Task: estimate the r2SCAN+U shifted to the HSE06 gap result for MgCo3MnO8 in C2.
Answer: refractive index extrapolated to infinite wavelength 2.41, electronic contribution to the dielectric constant 5.80, refractive index n (λ = 589 nm) 2.61, long-wavelength refractive-index anisotropy 0.417, birefringence at 589 nm 0.535 and energy at which direct absorption first reaches 1 per micrometre 2.59 eV

Q: What does r²SCAN give for tetragonal Ba3Rh4Si16 in I4/mmm?
A: The Ba 5d PDOS at E_F (states/eV/Ba atom) is 0.27, the Rh 4d PDOS at E_F (states/eV/Rh atom) is 0.31 and the Si 3p PDOS at E_F (states/eV/Si atom) is 0.38.

Q: What does r2SCAN+U give for cubic LuO4Pu2 in Fd-3m?
A: The optical absorption per unit volume of a small spherical particle in water between 400 and 700 nm is 12 μm²/μm³ and the optical absorption per unit volume of a small spherical particle in water between 700 and 1350 nm is 6.8 μm²/μm³.

Task: estimate the r2SCAN+rVV10 result for rhombohedral As2NaPa in R-3m.
Answer: E_above_hull 0.0 meV/atom, atomization energy per atom 4.48 eV/atom, mass density 6.51 g/cm³ and spin-orbit-corrected formation energy per atom -0.965 eV/atom

Q: What does r2SCAN+rVV10 give for triclinic C15H17ClCuN2O2 in P-1?
A: The nitrogen 2p occupation number per atom is 3.6, the mean energy of the filled nitrogen 2p states measured from the valence band edge is -5.36 eV, the hydrogen 1s occupation number per atom is 0.6, the mean energy of the filled hydrogen 1s states measured from the valence band edge is -5.78 eV, the copper 3d occupation number per atom is 9.3 and the mean energy of the filled copper 3d states measured from the valence band edge is -2.57 eV.

Task: estimate the r2SCAN+U result for tetragonal Ba2O6TiV in I4/mmm.
Answer: DOS effective mass m_d* of the conduction band 2.2 mₑ, CB effective density of states at 300 K 8e+19 per cm³, separation between the lowest conduction band and the next one of the same spin 0.08 eV, hole eff. mass 3.4 mₑ, m_h* (DOS) 3.9 mₑ and VB effective density of states at 300 K 1.9e+20 per cm³

Q: What does r²SCAN give for tetragonal FH2O2Rb in P-421m?
A: The fluorine 2p occupation number per atom is 5.7 and the mean energy of the filled fluorine 2p states measured from the valence band edge is -1.88 eV.

Q: What does r2SCAN+rVV10 give for Rb8O3Br2 in P63mc?
A: The mean atoms-in-molecules (AIM) charge on Rb is 0.77 e, the mean atoms-in-molecules (AIM) charge on O is -1.49 e and the mean atoms-in-molecules (AIM) charge on Br is -0.86 e.

Q: What does r2SCAN+U give for tetragonal F6Ni2Zn in P42/mnm?
A: The DOS effective mass m_d* of the conduction band is 0.51 mₑ, the CB effective density of states at 300 K is 9.2e+18 per cm³, the separation between the lowest conduction band and the next one of the same spin is 0.21 eV, the hole eff. mass is 4.5 mₑ, the m_h* (DOS) is 5.5 mₑ and the VB effective density of states at 300 K is 3.2e+20 per cm³.

Q: What does r²SCAN give for monoclinic Ca4Ga5Zn3 in Pm?
A: The worst-axis resistivity scaling figure of merit ρ_0 × λ is 34.0 ×10⁻¹⁶ Ω m².

Q: What does r²SCAN give for hexagonal CuGaMg3PtY3 in P-6?
A: The incompressibility is 70 GPa.

Q: What does HSE06 give for monoclinic Cr2FeInO8 in C2/m?
A: The calculated direct band gap is 1.09 eV.

Task: estimate the r2SCAN+rVV10 result for monoclinic CuGeTe4 in C2/m.
Answer: reflectance (λ = 450 nm) 67 %, reflectance (λ = 550 nm) 81 %, reflectance (λ = 633 nm) 85 % and reflectance (λ = 650 nm) 85 %

Q: What does r2SCAN+rVV10 give for trigonal Br3Cl4Nb3Se in P3m1?
A: The electron effective mass m* is 3.20 mₑ.

Task: estimate the r2SCAN+U result for monoclinic Mn4O8Rb in C2/m.
Answer: net magnetization 1.06 T and spin polarization ratio at the Fermi level 100 %

Task: estimate the HSE06 result for tetragonal AsBaNi2Sb in P4/nmm.
Answer: calculated E_g 0.0 eV